Formula  Symmetry  Method  Remark  E_mix (ref. AuSnAs and AuGeAs, both C2) [meV per atom]
SnAu2GeAs2  P1, No. 1  B1WC  doubtful: it includes the strain energy of another functional's geometry  11.56